First-principles data

We ran DFT-HSE06 on cubic CsPbF<sub>3</sub> and found that its computed smallest direct gap is 3.705 eV. When rhombohedral ordered Sc<sub>0.5</sub>Ga<sub>0.5</sub>N (R-3m, No. 166) is calculated with DFT-PBEsol, the computed smallest direct gap is 2.846 eV. We ran DFT-HSE06 on rhombohedral SrTiO<sub>3</sub> (R3m, No. 160) and found that its computed smallest direct gap is 3.846 eV. Experiment gives SrTiO3 (cubic perovskite) a smallest direct gap of 3.75 eV (298 K, Gamma-Gamma). We ran DFT-r2SCAN on rhombohedral BiAlO3 (R3c) (-2% biaxial strain in the (0001) plane) and found that its computed smallest direct gap is 3.405 eV. When tetragonal ordered Hf<sub>0.25</sub>Zr<sub>0.75</sub>O<sub>2</sub> (P-4m2, No. 115) ((110) biaxial strain, ε<sub>∥</sub> = +1.6%, ε<sub>⊥</sub> = 0) is calculated with DFT-PBE, the computed smallest direct gap is 4.190 eV. We ran HSE06+D3(BJ)-ATM on KAlF4 (I-4m2) (+1.5% shear strain between [100] and [001]) and found that its computed smallest direct gap is 8.611 eV. When orthorhombic ordered Mg<sub>0.25</sub>Hg<sub>0.75</sub>S (Amm2, No. 38) is calculated with PBE0@PBE, the computed smallest direct gap is 1.715 eV. We ran HSE06@PBE on hexagonal Hg<sub>3</sub>AsSe<sub>4</sub>I (P6<sub>3</sub>mc, No. 186) (at p = 4.5 GPa) and found that its computed smallest direct gap is 2.090 eV.